| Formula | System | Theory | Remark | Result |
|---|---|---|---|---|
| vacuum-separated HfO2 (001) slab containing 12 cation planes and constructed from the non-centrosymmetric orthorhombic structure (space group Pca2_1) | polar axis along c, 1×2 supercell, 1 O²⁻ transferred from the negative to the positive surface per 52 Å² | one-shot HSE06 on r2SCAN+rVV10 orbitals and geometries | not checked against measurements; rough, as the bare film leaves this phase | energy change relative to the bare film per pair of surface charges added (negative = favorable) 2.677 eV |
| a free-standing (001) film of 8 cation layers cut from polar orthorhombic (Pca21) ZrO2 | polar axis c, with 2 H2O taken up on each face and 1 × (H⁺ taken off on the positive face and H⁺ added on the negative face) per 27 Å² cell | r2SCAN+rVV10 | not checked against measurements; rough, as the bare film leaves this phase | reaction energy per cell of the bare film taking up H2O (negative when exothermic) -6.748 eV |
| a free-standing (011) film of 8 cation layers cut from polar orthorhombic (Pca21) Hf0.5Zr0.5O2 | polar axis c, Hf and Zr in alternate planes, 1×2 cell, with 1 × (OH⁻ added on the positive face and H⁺ added on the negative face) per 75 Å² cell | r2SCAN+rVV10 | not checked against measurements; includes the effect of the field from its faces' net charge; rough, as the bare film leaves this phase | reaction energy ΔE per +/− charge pair deposited on the surfaces of the adsorbate-free slab, with H2O as reactant (negative if downhill) 0.141 eV |